DFT results

CaBe2Ge2 (space group P4/nmm), (100) surface, 5.9 Å film by WC => surface energy per unit area 1.3 J/m2
(001)-oriented Mg2ZnO3 surface (space group Immm, No. 71), 13.6 Å film by SevenNet-0+D3(BJ) (machine-learned potential) => surface energy per unit area 2.5 J/m2
(010)-oriented HfMoO5 surface (space group Cm, No. 8), 9.6 Å film by DFT-r2SCAN => surface energy per unit area 0.4 J/m2
(001)-oriented orthorhombic copper monosulfide surface, 13.7 Å film by PET-OMat-S (machine-learned potential) => surface energy per unit area 0.6 J/m2
(010)-oriented ordered Ge0.5Si0.5O2 surface (space group Cmmm, No. 65), 9.2 Å film by MS2 (remark: doubtful: it includes the strain energy of another functional's geometry) => surface energy per unit area 1.3 J/m2
(001)-oriented beta-sodium thiophosphate surface, 17.3 Å film by PET-OMat-S+D3(BJ) (machine-learned potential) => surface energy per unit area 0.5 J/m2
(110)-oriented zinc-blende aluminum nitride surface, 4.6 Å film by PET-OMat-S (machine-learned potential) => surface energy per unit area 2.4 J/m2
Cu2NI (space group C2), (100) surface, 7.0 Å film by PET-OMAD-S (machine-learned potential) => surface energy per unit area 0.4 J/m2
(110)-oriented CeCuBi surface (space group F-43m, No. 216), 4.8 Å film by MACE-MPA-0 (machine-learned potential) => surface energy per unit area 0.7 J/m2
(010)-oriented InGaAlAs3 surface (space group Cm, No. 8), 6.2 Å film by PET-OMAD-S+D3(BJ) (machine-learned potential) => surface energy per unit area 0.9 J/m2
(11-20)-oriented LuScNi2Sb2 surface (space group R3m, No. 160), 8.6 Å film by DFT-PBEsol => surface energy per unit area 1.6 J/m2
(11-20)-oriented NiCuAl surface (space group P3m1, No. 156), 6.6 Å film by DFT-PBEsol => surface energy per unit area 1.7 J/m2